Compound & Space group & Functional & Remark & Result \\
\hline
GeSi$_{2}$N$_{4}$ & Cc & Boltzmann equation in the hybrid HSE06 & - & ratio of the best direction's lattice thermal conductivity to the worst's at 300 K by the Boltzmann equation in HSE06 1.38; lattice thermal conductivity in HSE06 at 300 K in the worst direction 69.7 W/(m K); mean lattice thermal conductivity at 300 K by the Boltzmann equation in HSE06 81.62 W/(m K) \\
MgZn$_{4}$O$_{5}$ & P3m1 & Boltzmann equation in the hybrid HSE06 & - & ratio of the best direction's lattice thermal conductivity to the worst's at 300 K by the Boltzmann equation in HSE06 1.86; lattice thermal conductivity in HSE06 at 300 K in the worst direction 21.9 W/(m K); mean width of the phonons, as a share of their frequency, at 300 K by the Boltzmann equation in HSE06 0.88 %; mean lattice thermal conductivity at 300 K by the Boltzmann equation in HSE06 34.54 W/(m K) \\
BaSr$_{3}$Ti$_{4}$O$_{12}$ & I4mm & Boltzmann equation in the hybrid HSE06 & - & ratio of the best direction's lattice thermal conductivity to the worst's at 300 K by the Boltzmann equation in HSE06 1.63; lattice thermal conductivity in its worst direction at 300 K by the Boltzmann equation in HSE06 2.96 W/(m K); mean width of the phonons, as a share of their frequency, at 300 K by the Boltzmann equation in HSE06 6.19 %; mean lattice thermal conductivity at 300 K by the Boltzmann equation in HSE06 4.19 W/(m K); mean lattice thermal conductivity in HSE06 at 300 K in grains of 20 nm 3.6 W/(m K) \\
GaCrF$_{6}$ & R32 & Boltzmann equation in the hybrid HSE06 & without scattering by spins & ratio of the best direction's lattice thermal conductivity to the worst's at 300 K by the Boltzmann equation in HSE06 1.41; lattice thermal conductivity in its worst direction at 300 K by the Boltzmann equation in HSE06 6.92 W/(m K); mean lattice thermal conductivity in HSE06 at 300 K 7.9 W/(m K) \\
MoGeAs & C2/m & Boltzmann equation in the hybrid HSE06 & without scattering by electrons & ratio of the best direction's lattice thermal conductivity to the worst's at 300 K by the Boltzmann equation in HSE06 1.41; lattice thermal conductivity in its worst direction at 300 K by the Boltzmann equation in HSE06 9.78 W/(m K); mean lattice thermal conductivity in HSE06 at 300 K 12.3 W/(m K) \\
Cs$_{4}$FeRuO$_{6}$ & P2/c & Boltzmann equation in the hybrid HSE06 & without scattering by spins & ratio of the best direction's lattice thermal conductivity to the worst's at 300 K by the Boltzmann equation in HSE06 2.34; lattice thermal conductivity in its worst direction at 300 K by the Boltzmann equation in HSE06 0.38 W/(m K); mean lattice thermal conductivity in HSE06 at 300 K 0.57 W/(m K) \\
Mg$_{2}$MnNb$_{2}$O$_{8}$ & C2/c & Boltzmann equation in the hybrid HSE06 & without scattering by spins & ratio of the best direction's lattice thermal conductivity to the worst's at 300 K by the Boltzmann equation in HSE06 1.59; lattice thermal conductivity in its worst direction at 300 K by the Boltzmann equation in HSE06 3.53 W/(m K); mean lattice thermal conductivity in HSE06 at 300 K 4.3 W/(m K) \\
CaRuO$_{4}$ & Pbcn & Boltzmann equation in the hybrid HSE06 & without scattering by spins & ratio of the best direction's lattice thermal conductivity to the worst's at 300 K by the Boltzmann equation in HSE06 1.87; lattice thermal conductivity in its worst direction at 300 K by the Boltzmann equation in HSE06 1.92 W/(m K); mean lattice thermal conductivity in HSE06 at 300 K 2.71 W/(m K) \\
GdCuO$_{2}$ & Pnma & Boltzmann equation in the hybrid HSE06 & without scattering by spins & ratio of the best direction's lattice thermal conductivity to the worst's at 300 K by the Boltzmann equation in HSE06 1.93; lattice thermal conductivity in HSE06 at 300 K in the worst direction 5.30 W/(m K); mean lattice thermal conductivity at 300 K by the Boltzmann equation in HSE06 7.39 W/(m K) \\
Sr$_{2}$Mn$_{2}$OSe$_{2}$F$_{2}$ & I4/mmm & Boltzmann equation in the hybrid HSE06 & without scattering by spins & ratio of the best direction's lattice thermal conductivity to the worst's at 300 K by the Boltzmann equation in HSE06 1.99; lattice thermal conductivity in its worst direction at 300 K by the Boltzmann equation in HSE06 1.02 W/(m K); mean lattice thermal conductivity in HSE06 at 300 K 1.7 W/(m K) \\
FePt$_{2}$SbO$_{8}$ & P2 & Boltzmann equation in the hybrid HSE06 & without scattering by spins & ratio of the best direction's lattice thermal conductivity to the worst's at 300 K by the Boltzmann equation in HSE06 1.18; lattice thermal conductivity in its worst direction at 300 K by the Boltzmann equation in HSE06 32.65 W/(m K); mean lattice thermal conductivity in HSE06 at 300 K 36.1 W/(m K) \\
Li2CuSb & P63/mmc & Boltzmann equation in the hybrid HSE06 & without scattering by electrons; metallic, and in good metals electrons carry most of the heat; the lattice part leaves out scattering by electrons, so may be too high & ratio of the best direction's lattice thermal conductivity to the worst's at 300 K by the Boltzmann equation in HSE06 1.79; lattice thermal conductivity in its worst direction at 300 K by the Boltzmann equation in HSE06 2.67 W/(m K); mean lattice thermal conductivity at 300 K by the Boltzmann equation in HSE06 4.08 W/(m K) \\
CdZnS2 & P-4m2 & Boltzmann equation in the hybrid HSE06 & - & ratio of the best direction's lattice thermal conductivity to the worst's at 300 K by the Boltzmann equation in HSE06 1.04; lattice thermal conductivity in its worst direction at 300 K by the Boltzmann equation in HSE06 15.38 W/(m K); mean width of the phonons, as a share of their frequency, in HSE06 at 300 K 1.2 %; mean lattice thermal conductivity at 300 K by the Boltzmann equation in HSE06 15.81 W/(m K) \\